DFT results

Q: What does HSE06 on r²SCAN+rVV10 geometries give for an unsupported 6-cation-layer (100) slab cleaved from ferroelectric o-HfO2 (Pca21) (polar axis c, at -3% biaxial strain, bare) (remark: not checked against measurements)?
A: The surface energy γ (mean of both faces, relative to the equally strained crystal) is 1.55 J m-2, the relative energy (unstrained monoclinic P21/c bulk taken as zero) is 549.3 meV per cation, the excess energy of the equally strained parent bulk over the zero-strain bulk monoclinic polymorph (P21/c) is 165.0 meV per cation and the magnitude of the vacuum potential step across the slab is 0.00 eV.

Q: What does r²SCAN on r²SCAN+rVV10 geometries give for a β-Ga2O3 film (C2/m phase, (001) orientation, free-standing, 6 cation layers) (indexed on a 12.2 × 3.0 × 5.8 Å cell, 2×1 cell, with 2 NH3 taken up on each face per 37 Å² cell) (remark: not checked against measurements)?
A: The surface energy γ (mean of both faces, relative to the crystal and free NH3 at 0 K) is 0.16 J m-2, the energy relative to the bulk β (C2/m) phase and free NH3 at 0 K is 31.2 meV per cation and the ΔE per adsorbed NH3 with respect to the clean film (negative when adsorption is favored) is -1.689 eV.

Q: What does r²SCAN+rVV10 give for a free-standing (011) film of 10 cation layers cut from monoclinic (P21/c) ZrO2 (bare) (remark: not checked against measurements)?
A: The surface energy γ (mean of both faces) is 1.80 J m-2, the energy difference E − Em (m: bulk monoclinic P21/c phase) is 426.9 meV per cation and the magnitude of the vacuum potential step across the slab is 0.00 eV.

Task: estimate the HSE06 on r²SCAN+rVV10 geometries result for a free-standing (010) film of 6 cation layers cut from polar orthorhombic (Pca21) Hf0.5Zr0.5O2 (polar axis c, Hf and Zr in alternate planes, with 1 × (O replaced by 2 F) on each face per 27 Å² cell) (remark: not checked against measurements).
Answer: surface energy γ (mean of both faces, relative to the crystal and free HF and H2O at 0 K) 0.34 J m-2, E − E_ref (ref.: bulk monoclinic P21/c with isolated HF and H2O at 0 K) 160.7 meV per cation, energy of the uncleaved crystal above the bulk monoclinic phase (space group P21/c) 66.5 meV per cation, reaction energy ΔEr of the pristine film with HF, releasing H2O, per O replaced by 2 F (negative if favourable) -2.466 eV, magnitude of the vacuum potential step across the slab 0.01 eV and ΔIP vs. bare film (bulk VBM reference, mean of both surfaces) 1.27 eV

Task: estimate the optB88-vdW//rev-vdW-DF2 result for the (102) surface of Rh2Si [Pnma] (outer planes as cut: Rh/Rh/Rh/Rh at depths of 0.0/0.5/0.9/1.1 Å, axes: 5.5 × 3.9 × 7.4 Å) (remark: not checked against measurements).
Answer: surface energy γ (at mid-range chemical potentials) 2.95 J m-2

Q: What does HSE06 on r²SCAN+rVV10 geometries give for a free-standing (0001) film of 5 cation layers cut from layered hexagonal (P63/mmc) AlN (indexed on a 3.3 × 3.3 × 4.1 Å cell, bare) (remark: not checked against measurements)?
A: The surface energy γ (mean of both faces) is 0.89 J m-2, the energy relative to bulk wurtzite (P63mc) is 434.7 meV per cation, the energy of the crystal that it was cut from relative to the bulk wurtzite (P63mc) phase is 227.8 meV per cation and the magnitude of the vacuum potential step across the slab is 0.00 eV.

Q: What does rev-vdW-DF2 give for orthorhombic IrSi (1 0 2) [Pnma] (outer planes as cut: Ir/Si/Si/Ir at depths of 0.0/0.1/0.4/0.5 Å, axes: 5.6 × 3.3 × 6.3 Å) (remark: not checked against measurements)?
A: The surface energy γ is 2.58 J m-2.

Task: estimate the PBEsol on r²SCAN+rVV10 geometries result for a free-standing brookite TiO2(001) slab with 6 cation layers (indexed on a 9.2 × 5.4 × 5.1 Å cell, with 7 H2O taken up on each face per 50 Å² cell) (remark: the same calculation in r2SCAN+rVV10 missed its lab check).
Answer: surface energy γ (mean of both faces, relative to the crystal and free H2O at 0 K) -1.00 J m-2 and ΔE per adsorbed H2O with respect to the clean film (negative when adsorption is favored) -0.904 eV

Q: What does LDA on r²SCAN+rVV10 geometries give for an unsupported (10-10) slab of corundum-type α-Al2O3 (space group R-3c) containing 12 cation layers (indexed on a 4.8 × 4.8 × 13.0 Å cell, with 3 H2O taken up on each face per 62 Å² cell) (remark: the same calculation in r2SCAN+rVV10 missed its lab check)?
A: The surface energy γ (mean of both faces, relative to the crystal and free H2O at 0 K) is 0.67 J m-2 and the ΔE per adsorbed H2O with respect to the clean film (negative when adsorption is favored) is -2.475 eV.

Q: What does PBEsol on r²SCAN+rVV10 geometries give for the 8-cation-layer CeO2(110) slab (fluorite, Fm-3m) in vacuum (with 2 × (O added as a peroxide) on each face per 42 Å² cell) (remark: not checked against measurements)?
A: The surface energy γ (mean of both faces, relative to the crystal and free O2 at 0 K) is 1.26 J m-2, the energy relative to the bulk cubic (fluorite, Fm-3m) phase and free O2 at 0 K is 410.4 meV per cation, the energy of the peroxide-bearing film minus that of the bare film and the O2 consumed, per added O is 0.141 eV and the magnitude of the vacuum potential step across the slab is 0.00 eV.

Task: estimate the r²SCAN+rVV10//rev-vdW-DF2 result for tetragonal VAl3 (1 1 2) [I4/mmm] (axes: 3.8 × 3.8 × 8.3 Å) (remark: not checked against measurements).
Answer: surface energy γ 1.79 J m-2

Q: What does r²SCAN+rVV10 on rescaled PBEsol geometries give for the (3 2 -1) surface of MoSi2 (C11b structure, unreconstructed, vicinal to (110), lowest-energy edge termination in PBEsol at midway chemical potentials, whose least coordinated atom is Si with 5 neighbours, stoichiometric) (remark: not checked against measurements)?
A: The surface energy γ is 2.68 J m-2.